Relaxed structures from a DFT study of Mn substituting for Al at the coincidence interface of RuAl(110) with Si-terminated 3C-SiC(111)

They can include metastable forms and reference structures, such as a clean host or a free molecule. Learned potentials proposed many of the starting structures, and made any amorphous part.

A periodic cell (Al77C80MnRu78Si80, net moment 2.2 μB), relaxed in r2SCAN with the first 66 atoms held:
316
Lattice="-8.9482 8.4365 0 -5.9655 -12.6547 0 -0.5415 -0.1772 22.9711" pbc="T T T"
Si -8.289 -10.577 20.204
Si -5.266 -9.76 20.234
Si -10.53 -8.459 20.198
Si -4.512 -6.818 20.2
Si -12.781 -6.377 20.186
Si -9.772 -5.571 20.23
Si -6.78 -4.674 20.187
Si -14.988 -4.277 20.176
Si -3.815 -3.89 20.176
Si -11.979 -3.455 20.225
Si -9.026 -2.583 20.207
Si -6.049 -1.75 20.206
Si -3.044 -0.958 20.249
Si -11.249 -0.465 20.199
Si -8.294 0.38 20.213
Si -5.274 1.254 20.211
Si -10.504 2.497 20.154
Si -7.533 3.328 20.23
Si -9.776 5.386 20.202
Si -7.515 -7.658 20.253
C -7.003 -9.369 20.807
C -9.242 -7.257 20.842
C -3.278 -5.556 20.793
C -11.516 -5.171 20.834
C -8.513 -4.281 20.769
C -5.529 -3.414 20.829
C -2.553 -2.675 20.818
C -10.742 -2.168 20.755
C -12.961 -0.067 20.777
C -10.011 0.809 20.804
C -7.011 1.589 20.839
C -9.258 3.713 20.79
C -6.299 4.602 20.774
C -8.579 6.693 20.828
C -6.235 -6.356 20.936
C -13.73 -3.068 20.883
C -7.768 -1.312 20.882
C -4.812 -0.457 20.858
C -1.851 0.372 20.894
C -4.04 2.533 20.858
Ru -6.372 -0.106 22.499
Ru -6.388 -4.475 22.636
Ru -15.377 -4.432 22.608
Ru -3.488 -0.151 22.619
Ru -9.481 -8.559 22.699
Ru -6.478 -8.618 22.744
Ru -3.326 -4.41 22.695
Ru -9.369 -4.341 22.678
Ru -9.439 -0.077 22.74
Al -11.008 1.851 22.734
Al -10.937 -6.439 22.801
Ru -12.351 -4.352 22.76
Al -4.968 -2.362 22.795
Al -2.024 -2.256 22.817
Al -10.909 -2.214 22.808
Al -7.884 -2.237 22.832
Al -7.847 1.945 22.787
Ru -6.439 4.141 22.818
Al -7.944 6.161 22.79
Al -7.885 -10.7 22.891
Al -7.975 -6.51 22.857
Al -4.991 -6.472 22.894
Al -13.923 -2.303 22.874
Ru -12.575 -0.149 22.872
Al -4.851 2.02 22.853
Ru -9.382 3.953 22.886
Al -7.368 -4.182 1.831
Al -4.388 -4.202 1.84
Ru -5.879 -2.083 1.835
Ru -8.899 2.183 1.821
Ru -8.881 6.324 1.832
Ru -5.903 -10.544 1.909
Al -10.32 -8.41 1.907
Al -7.413 -8.407 1.864
Ru -11.858 -6.301 1.898
Ru -8.897 -6.269 1.89
Ru -5.916 -6.299 1.932
Al -13.358 -4.2 1.899
Al -10.402 -4.168 1.91
Ru -11.871 -2.057 1.889
Ru -8.87 -2.084 1.856
Ru -2.932 -2.061 1.862
Al -10.331 0.023 1.906
Al -7.374 0.029 1.862
Al -4.42 0.021 1.855
Al -1.396 0.003 1.889
Ru -11.865 2.109 1.906
Ru -5.877 2.127 1.855
Ru -2.893 2.098 1.907
Al -4.475 -8.416 1.987
Al -7.348 4.249 1.989
Al -10.452 4.257 1.954
Al -7.368 -10.537 4.034
Ru -8.862 -8.42 3.991
Ru -5.921 -8.418 4.025
Al -10.37 -6.301 4.011
Al -7.395 -6.294 4.016
Al -4.405 -6.305 4.04
Ru -14.841 -4.206 3.995
Ru -11.877 -4.194 3.998
Ru -8.874 -4.183 3.967
Ru -5.887 -4.178 3.966
Ru -2.939 -4.187 4.008
Al -13.357 -2.08 4.034
Al -10.378 -2.073 3.994
Al -7.39 -2.075 3.972
Al -4.393 -2.078 4
Al -1.413 -2.089 3.985
Ru -11.86 0.036 4.021
Ru -8.876 0.042 3.977
Ru -5.895 0.016 3.966
Ru -2.906 0.012 3.992
Al -10.369 2.141 4.015
Al -7.407 2.137 3.979
Al -4.404 2.125 4.005
Ru -8.897 4.241 4
Ru -5.878 4.237 3.999
Al -7.405 6.341 3.997
Al -7.39 -4.182 6.047
Al -10.367 -8.418 6.077
Al -7.377 -8.422 6.115
Al -4.41 -8.4 6.12
Ru -11.886 -6.295 6.102
Ru -8.865 -6.301 6.106
Al -13.373 -4.188 6.108
Al -10.367 -4.188 6.054
Al -4.398 -4.194 6.112
Ru -11.861 -2.068 6.145
Ru -8.888 -2.073 6.087
Ru -5.86 -2.093 6.12
Al -10.369 0.039 6.108
Al -7.391 0.024 6.076
Al -4.393 0.013 6.075
Al -1.411 0.018 6.112
Ru -8.89 2.149 6.141
Ru -5.92 2.123 6.089
Ru -2.899 2.109 6.11
Al -10.377 4.24 6.114
Al -7.401 4.242 6.07
Ru -8.894 6.344 6.147
Ru -5.885 -10.522 6.164
Ru -5.903 -6.298 6.153
Ru -2.888 -2.091 6.155
Ru -11.858 2.153 6.16
Ru -8.883 -4.198 8.136
Al -7.398 -2.085 8.117
Al -4.437 2.134 8.1
Al -7.38 -10.526 8.242
Ru -8.878 -8.429 8.168
Al -10.357 -6.309 8.151
Ru -14.858 -4.219 8.246
Ru -11.84 -4.187 8.168
Ru -5.932 -4.232 8.18
Mn -4.385 -2.105 8.241
Al -10.38 -2.043 8.234
Ru -5.866 0.001 8.161
Ru -2.932 -0.018 8.237
Ru -11.871 0.095 8.249
Ru -8.866 0.054 8.204
Al -7.382 2.155 8.242
Ru -8.871 4.274 8.236
Ru -5.93 4.266 8.156
Ru -5.892 -8.377 8.26
Al -7.421 -6.334 8.279
Al -4.416 -6.29 8.296
Ru -2.906 -4.182 8.264
Al -13.317 -2.063 8.283
Al -10.347 2.148 8.322
Al -7.396 6.383 8.284
Al -1.425 -2.085 8.354
Al -10.405 -8.406 10.105
Al -7.439 -8.503 10.199
Al -7.506 -4.213 10.179
Al -4.517 -4.198 10.15
Al -13.244 -4.116 10.185
Al -10.303 -4.077 10.192
Al -10.383 0.081 10.236
Al -7.285 0.059 10.196
Al -10.26 4.215 10.226
Al -7.351 4.273 10.207
Al -4.418 -8.434 10.289
Ru -5.992 -2.111 10.25
Ru -8.811 -2.048 10.29
Al -4.439 -0.141 10.277
Al -1.484 0.051 10.259
Ru -5.717 2.091 10.318
Ru -3.005 2.096 10.328
Ru -5.877 -10.541 10.367
Ru -11.812 -6.293 10.351
Ru -9.046 -6.297 10.371
Ru -11.801 -2.051 10.458
Ru -8.768 2.09 10.535
Ru -11.962 2.223 10.643
Ru -6.077 -6.295 10.823
Ru -2.909 -2.295 10.844
Ru -8.825 6.54 10.779
Si -10.404 2.404 12.531
Si -8.302 -10.54 12.595
Si -5.366 -9.771 12.586
Si -4.508 -6.83 12.607
Si -12.74 -6.388 12.557
Si -9.753 -5.511 12.577
Si -15.012 -4.197 12.623
Si -3.857 -3.782 12.647
Si -12.001 -3.299 12.617
Si -9.043 -2.537 12.623
Si -6.078 -1.661 12.577
Si -11.321 -0.586 12.636
Si -5.359 1.325 12.62
Si -7.62 3.245 12.613
Si -10.574 -8.498 12.67
Si -7.594 -7.58 12.653
Si -6.789 -4.631 12.676
Si -3.126 -0.781 12.703
Si -8.338 0.478 12.658
Si -9.813 5.432 12.669
C -3.282 -5.509 13.131
C -6.287 -6.354 13.202
C -11.514 -5.065 13.194
C -2.59 -2.523 13.215
C -8.528 6.717 13.173
C -7.076 -9.278 13.284
C -9.321 -7.21 13.287
C -8.526 -4.241 13.282
C -5.558 -3.373 13.29
C -13.755 -2.991 13.307
C -7.798 -1.251 13.274
C -4.848 -0.391 13.287
C -13.044 -0.077 13.274
C -1.827 0.42 13.285
C -10.082 0.741 13.308
C -4.067 2.509 13.341
C -9.323 3.758 13.3
C -6.354 4.572 13.251
C -10.734 -2.174 13.404
C -7.064 1.649 13.383
Si -3.301 -5.541 15.105
Si -11.521 -5.094 15.122
Si -8.542 6.704 15.134
Si -7.063 -9.3 15.171
Si -9.296 -7.21 15.18
Si -6.289 -6.372 15.153
Si -8.536 -4.248 15.167
Si -5.562 -3.395 15.168
Si -13.764 -2.989 15.175
Si -2.6 -2.551 15.162
Si -10.763 -2.158 15.23
Si -7.8 -1.279 15.169
Si -4.832 -0.42 15.175
Si -13.026 -0.06 15.16
Si -1.832 0.406 15.175
Si -10.047 0.775 15.177
Si -7.055 1.655 15.218
Si -4.064 2.506 15.207
Si -9.305 3.751 15.168
Si -6.322 4.589 15.15
C -5.039 -5.109 15.735
C -11.046 4.183 15.75
C -6.551 -10.997 15.797
C -8.78 -8.888 15.829
C -5.801 -8.056 15.792
C -11.038 -6.788 15.769
C -8.024 -5.951 15.776
C -13.267 -4.696 15.761
C -10.27 -3.862 15.818
C -7.287 -2.984 15.793
C -4.316 -2.128 15.783
C -12.514 -1.74 15.813
C -1.331 -1.309 15.76
C -9.52 -0.891 15.832
C -6.549 -0.035 15.834
C -3.56 0.806 15.82
C -11.782 1.217 15.768
C -8.806 2.061 15.801
C -5.804 2.92 15.82
C -8.054 5.016 15.772
Si -6.547 -10.999 17.685
Si -8.779 -8.887 17.711
Si -5.792 -8.065 17.697
Si -11.031 -6.794 17.672
Si -8.025 -5.959 17.686
Si -5.044 -5.117 17.651
Si -13.26 -4.692 17.665
Si -10.27 -3.856 17.704
Si -7.287 -2.992 17.682
Si -4.312 -2.149 17.684
Si -12.505 -1.738 17.695
Si -1.33 -1.321 17.679
Si -9.521 -0.886 17.697
Si -6.545 -0.034 17.709
Si -3.56 0.804 17.705
Si -11.77 1.21 17.665
Si -8.786 2.057 17.683
Si -5.797 2.923 17.694
Si -11.035 4.169 17.659
Si -8.045 5.005 17.676
C -8.277 -10.593 18.323
C -5.287 -9.768 18.321
C -10.516 -8.471 18.302
C -7.511 -7.632 18.34
C -4.55 -6.797 18.3
C -12.775 -6.379 18.291
C -9.768 -5.552 18.319
C -6.771 -4.696 18.287
C -15.005 -4.265 18.29
C -3.816 -3.847 18.276
C -12.016 -3.443 18.312
C -9.008 -2.583 18.314
C -6.038 -1.731 18.321
C -3.064 -0.898 18.335
C -11.255 -0.471 18.292
C -8.277 0.371 18.324
C -5.286 1.232 18.327
C -10.525 2.475 18.271
C -7.534 3.31 18.312
C -9.78 5.422 18.288

A periodic cell (Al77C80MnRu78Si80, net moment 2.5 μB), relaxed in r2SCAN with the first 66 atoms held:
316
Lattice="-8.9482 8.4365 0 -5.9655 -12.6547 0 -0.5415 -0.1772 22.9711" pbc="T T T"
Si -8.289 -10.577 20.204
Si -5.266 -9.76 20.234
Si -10.53 -8.459 20.198
Si -4.512 -6.818 20.2
Si -12.781 -6.377 20.186
Si -9.772 -5.571 20.23
Si -6.78 -4.674 20.187
Si -14.988 -4.277 20.176
Si -3.815 -3.89 20.176
Si -11.979 -3.455 20.225
Si -9.026 -2.583 20.207
Si -6.049 -1.75 20.206
Si -3.044 -0.958 20.249
Si -11.249 -0.465 20.199
Si -8.294 0.38 20.213
Si -5.274 1.254 20.211
Si -10.504 2.497 20.154
Si -7.533 3.328 20.23
Si -9.776 5.386 20.202
Si -7.515 -7.658 20.253
C -7.003 -9.369 20.807
C -9.242 -7.257 20.842
C -3.278 -5.556 20.793
C -11.516 -5.171 20.834
C -8.513 -4.281 20.769
C -5.529 -3.414 20.829
C -2.553 -2.675 20.818
C -10.742 -2.168 20.755
C -12.961 -0.067 20.777
C -10.011 0.809 20.804
C -7.011 1.589 20.839
C -9.258 3.713 20.79
C -6.299 4.602 20.774
C -8.579 6.693 20.828
C -6.235 -6.356 20.936
C -13.73 -3.068 20.883
C -7.768 -1.312 20.882
C -4.812 -0.457 20.858
C -1.851 0.372 20.894
C -4.04 2.533 20.858
Ru -6.372 -0.106 22.499
Ru -6.388 -4.475 22.636
Ru -15.377 -4.432 22.608
Ru -3.488 -0.151 22.619
Ru -9.481 -8.559 22.699
Ru -6.478 -8.618 22.744
Ru -3.326 -4.41 22.695
Ru -9.369 -4.341 22.678
Ru -9.439 -0.077 22.74
Al -11.008 1.851 22.734
Al -10.937 -6.439 22.801
Ru -12.351 -4.352 22.76
Al -4.968 -2.362 22.795
Al -2.024 -2.256 22.817
Al -10.909 -2.214 22.808
Al -7.884 -2.237 22.832
Al -7.847 1.945 22.787
Ru -6.439 4.141 22.818
Al -7.944 6.161 22.79
Al -7.885 -10.7 22.891
Al -7.975 -6.51 22.857
Al -4.991 -6.472 22.894
Al -13.923 -2.303 22.874
Ru -12.575 -0.149 22.872
Al -4.851 2.02 22.853
Ru -9.382 3.953 22.886
Al -7.369 -4.181 1.835
Al -4.389 -4.202 1.838
Ru -5.879 -2.084 1.837
Ru -8.899 2.184 1.822
Ru -8.884 6.325 1.835
Ru -5.903 -10.542 1.912
Al -10.319 -8.408 1.906
Al -7.413 -8.407 1.866
Ru -11.86 -6.301 1.894
Ru -8.896 -6.268 1.889
Ru -5.916 -6.301 1.93
Al -13.359 -4.199 1.901
Al -10.402 -4.168 1.912
Ru -11.871 -2.056 1.889
Ru -8.868 -2.084 1.859
Ru -2.933 -2.061 1.863
Al -10.329 0.022 1.907
Al -7.375 0.029 1.861
Al -4.42 0.022 1.85
Al -1.396 0.004 1.891
Ru -11.862 2.108 1.9
Ru -5.878 2.13 1.854
Ru -2.895 2.101 1.908
Al -4.475 -8.416 1.987
Al -10.452 4.259 1.954
Al -7.351 4.251 1.989
Al -7.37 -10.533 4.035
Ru -8.863 -8.411 3.993
Ru -5.919 -8.412 4.028
Al -10.381 -6.298 3.999
Al -7.396 -6.293 4.014
Al -4.394 -6.305 4.025
Ru -14.844 -4.204 3.999
Ru -11.879 -4.191 3.999
Ru -8.875 -4.186 3.974
Ru -5.886 -4.189 3.967
Ru -2.941 -4.189 4.004
Al -13.359 -2.077 4.036
Al -10.377 -2.074 3.995
Al -7.382 -2.075 3.983
Al -4.398 -2.076 4.003
Al -1.425 -2.087 3.999
Ru -11.859 0.035 4.019
Ru -8.876 0.041 3.979
Ru -5.895 0.026 3.96
Ru -2.909 0.019 3.988
Al -10.371 2.141 4.015
Al -7.41 2.141 3.979
Al -4.401 2.13 4.006
Ru -8.9 4.244 4.003
Ru -5.88 4.238 3.996
Al -7.405 6.343 3.995
Al -10.37 -8.414 6.074
Al -7.378 -8.42 6.114
Al -4.409 -8.403 6.119
Ru -11.88 -6.294 6.098
Ru -8.852 -6.304 6.12
Al -13.369 -4.185 6.112
Al -10.371 -4.191 6.055
Al -7.387 -4.188 6.057
Al -4.401 -4.192 6.112
Ru -11.862 -2.066 6.143
Ru -8.898 -2.078 6.096
Ru -5.886 -2.091 6.101
Al -10.374 0.043 6.108
Al -7.393 0.027 6.077
Al -4.398 0.016 6.07
Al -1.416 0.02 6.115
Ru -5.92 2.132 6.085
Ru -2.904 2.117 6.116
Ru -8.892 2.153 6.141
Al -10.384 4.244 6.118
Al -7.399 4.246 6.069
Ru -8.886 6.346 6.144
Ru -5.888 -10.519 6.17
Ru -5.902 -6.303 6.155
Ru -2.895 -2.088 6.151
Ru -11.868 2.153 6.156
Al -10.357 -6.309 8.146
Ru -8.892 -4.196 8.138
Al -7.41 -2.076 8.123
Al -4.445 2.12 8.111
Al -7.395 -10.54 8.243
Ru -8.877 -8.422 8.162
Ru -14.851 -4.22 8.248
Ru -11.832 -4.186 8.173
Ru -5.934 -4.227 8.185
Al -4.381 -2.112 8.236
Al -10.391 -2.024 8.243
Ru -5.868 0.003 8.152
Ru -2.925 -0.018 8.243
Ru -8.88 0.061 8.202
Al -7.371 2.139 8.238
Ru -8.864 4.272 8.235
Ru -5.924 4.263 8.156
Ru -5.903 -8.378 8.253
Mn -7.407 -6.309 8.257
Al -4.431 -6.285 8.308
Ru -2.905 -4.182 8.276
Al -13.311 -2.073 8.281
Al -1.414 -2.086 8.341
Ru -11.883 0.101 8.252
Al -10.358 2.16 8.318
Al -7.394 6.383 8.28
Al -10.403 -8.415 10.107
Al -7.443 -8.488 10.193
Al -7.511 -4.212 10.174
Al -4.517 -4.194 10.158
Al -13.242 -4.115 10.188
Al -10.31 -4.071 10.2
Ru -5.986 -2.108 10.247
Al -10.391 0.087 10.236
Al -7.282 0.058 10.186
Al -10.254 4.217 10.226
Al -7.349 4.274 10.206
Al -4.423 -8.427 10.287
Ru -11.801 -6.296 10.347
Ru -8.819 -2.045 10.297
Al -4.444 -0.121 10.278
Al -1.481 0.051 10.261
Ru -5.733 2.098 10.329
Ru -2.993 2.104 10.33
Ru -5.878 -10.532 10.36
Ru -9.049 -6.294 10.353
Ru -11.808 -2.046 10.458
Ru -8.772 2.088 10.533
Ru -11.971 2.229 10.653
Ru -6.097 -6.289 10.827
Ru -8.814 6.544 10.783
Ru -2.893 -2.294 10.851
Si -10.401 2.403 12.531
Si -8.3 -10.541 12.597
Si -5.363 -9.775 12.585
Si -4.508 -6.832 12.611
Si -12.735 -6.388 12.554
Si -9.754 -5.518 12.575
Si -15.009 -4.2 12.626
Si -3.853 -3.784 12.649
Si -11.999 -3.301 12.618
Si -9.045 -2.543 12.625
Si -6.073 -1.659 12.571
Si -11.32 -0.588 12.636
Si -5.358 1.324 12.621
Si -7.614 3.245 12.613
Si -10.57 -8.5 12.67
Si -7.589 -7.583 12.654
Si -6.789 -4.635 12.677
Si -3.123 -0.777 12.703
Si -8.337 0.478 12.654
Si -9.811 5.43 12.666
C -3.28 -5.511 13.131
C -6.283 -6.355 13.207
C -11.512 -5.066 13.197
C -2.589 -2.523 13.213
C -8.525 6.714 13.174
C -7.072 -9.281 13.283
C -9.316 -7.213 13.289
C -8.527 -4.246 13.281
C -5.558 -3.373 13.285
C -13.753 -2.993 13.307
C -7.796 -1.253 13.266
C -4.846 -0.391 13.287
C -13.043 -0.079 13.275
C -1.823 0.42 13.288
C -10.08 0.739 13.307
C -4.065 2.507 13.342
C -9.32 3.757 13.297
C -6.349 4.571 13.251
C -10.733 -2.175 13.407
C -7.064 1.647 13.384
Si -3.3 -5.542 15.104
Si -11.52 -5.095 15.123
Si -6.32 4.588 15.15
Si -8.54 6.702 15.133
Si -7.061 -9.301 15.171
Si -9.294 -7.212 15.181
Si -6.288 -6.373 15.155
Si -8.536 -4.25 15.167
Si -5.561 -3.395 15.165
Si -13.762 -2.99 15.176
Si -2.598 -2.551 15.16
Si -10.762 -2.159 15.232
Si -7.799 -1.28 15.165
Si -4.83 -0.421 15.174
Si -13.025 -0.061 15.161
Si -1.83 0.405 15.177
Si -10.046 0.774 15.177
Si -7.054 1.654 15.218
Si -4.063 2.504 15.207
Si -9.303 3.75 15.167
C -5.037 -5.109 15.735
C -11.044 4.183 15.748
C -6.549 -10.997 15.798
C -8.779 -8.889 15.829
C -5.8 -8.056 15.793
C -11.036 -6.789 15.769
C -8.023 -5.952 15.777
C -13.266 -4.697 15.762
C -10.269 -3.863 15.819
C -7.287 -2.985 15.791
C -4.315 -2.129 15.782
C -12.513 -1.741 15.814
C -1.33 -1.31 15.76
C -9.518 -0.892 15.831
C -6.548 -0.037 15.832
C -3.558 0.805 15.821
C -11.781 1.216 15.767
C -8.805 2.061 15.801
C -5.803 2.919 15.82
C -8.052 5.015 15.772
Si -6.546 -10.999 17.685
Si -8.778 -8.887 17.711
Si -5.792 -8.066 17.698
Si -11.03 -6.794 17.672
Si -8.025 -5.959 17.686
Si -5.043 -5.117 17.651
Si -13.26 -4.692 17.666
Si -10.269 -3.857 17.705
Si -7.287 -2.992 17.681
Si -4.311 -2.149 17.683
Si -12.505 -1.738 17.696
Si -1.329 -1.322 17.679
Si -9.52 -0.887 17.697
Si -6.544 -0.034 17.708
Si -3.559 0.803 17.705
Si -11.769 1.21 17.665
Si -8.785 2.057 17.683
Si -5.797 2.922 17.694
Si -11.034 4.169 17.658
Si -8.044 5.004 17.675
C -8.276 -10.594 18.323
C -5.286 -9.768 18.321
C -10.515 -8.472 18.302
C -7.51 -7.633 18.34
C -4.549 -6.798 18.3
C -12.775 -6.379 18.292
C -9.767 -5.553 18.319
C -6.77 -4.696 18.286
C -15.005 -4.266 18.29
C -3.815 -3.847 18.276
C -12.016 -3.444 18.313
C -9.008 -2.583 18.314
C -6.037 -1.732 18.32
C -3.063 -0.899 18.335
C -11.254 -0.472 18.292
C -8.276 0.37 18.324
C -5.285 1.231 18.326
C -10.525 2.475 18.271
C -7.533 3.31 18.312
C -9.779 5.422 18.288
